Calculated properties

Q: What does r2SCAN give for the (100) surface of wurtzite-derived Mg2SbN3 (space group Cmc21) (5.1 Å film)?
A: The E_vac − E_CBM is 3.09 eV.